Compound	Space group	Method	Cell length a [angstrom]	Unit cell dimension b [angstrom]	c [angstrom]	D_calc [g/cm³]	avg. NN distance rNN [angstrom]	Shortest P–X distance (X in the first shell) [angstrom]
ordered In0.5Ga0.5P0.5Sb0.5	Pmm2, no. 25	PBEsol	4.186	4.253	6.030	5.217	2.519	2.444